Computed values

crystal, space group, functional, remark, "E_mix (ref. BaN₆ and CaN₆, both P21/m) [meV per atom]"
ordered Ba₀.₅Ca₀.₅N₆, "Pm, no. 6", DFT (r2SCAN), doubtful: the cell and its end members may not have kept one structure, 21.23